FeNb₂ (P3̄m1), (101̄4) face by r2SCAN => surface energy 2.46 J/m2
CdSe (I432), (310) surface by r2SCAN+rVV10 => surface energy 0.20 J/m2
Lu2Fe9Ga (P-6m2), (10-11) surface by r2SCAN => surface energy 2.03 J/m2
AgK₄TeS₂ (C2), (010) face by r2SCAN => surface energy 0.23 J/m2
CdNdCsTe₃ (Cmcm), (010) face by r2SCAN+rVV10 => surface energy 0.27 J/m2
Rb₃KB₄F₁₆ (P4̄m2), (001) face by r2SCAN => surface energy 0.14 J/m2
Mn₇Nb₄Zr₂ (R3̄m), (011̄8) face, NSP calculation by PBEsol => surface energy 2.90 J/m2
Zn2Co3AlS8 (P-43m), (211) surface, no spin by r2SCAN (remark: perhaps lowered by a distortion) => surface energy 1.08 J/m2
PtScAs (F4̄3m), (110) face by r2SCAN => surface energy 1.43 J/m2
Nb2MnFe3 (P63/mmc), (20-21) surface by r2SCAN => surface energy 2.58 J/m2
Ti₂P (Pnnm), (010) face by r2SCAN => surface energy 2.29 J/m2
PtNi₃Ta₄B₄ (Pm), (102̄) face, NSP calculation by r2SCAN => surface energy 3.17 J/m2
CaY3H6 (R-3m), (0001) surface by r2SCAN => surface energy 0.53 J/m2
luzonite Cu₃AsS₄, (102) face by r2SCAN+rVV10 => surface energy 0.51 J/m2
CuPd₃Ni₄ (P4/mmm), (103) face by r2SCAN => surface energy 1.79 J/m2
AlFeCo₂ (P4/mmm), (110) face by r2SCAN => surface energy 2.43 J/m2
WIr₂O₆ (Pbcn), (110) face by r2SCAN => surface energy 1.52 J/m2
Hf₃CN (R3m), (011̄8) face by r2SCAN => surface energy 2.04 J/m2
FeNbGe (Pnma), (112) face by r2SCAN => surface energy 1.92 J/m2
ScNi4P2 (P42/mnm), (110) surface, no spin by r2SCAN => surface energy 1.98 J/m2
cubic BAs (F4̄3m), (110) face by r2SCAN => surface energy 1.60 J/m2
ZrMgCu₂S₄ (I4̄), (101) face by r2SCAN => surface energy 0.49 J/m2
Ge (P21), (031) surface by r2SCAN => surface energy 0.87 J/m2; vs experimental value: Ge (Fd-3m): surface energy = 1.06 J/m² ({111} implied)
3C-SiC (F4̄3m), (331) face by r2SCAN+rVV10 (remark: may be polar) => surface energy 3.96 J/m2; vs experimental value: SiC (phase not stated): mean surface energy = 2.8 J/m² (ceramic)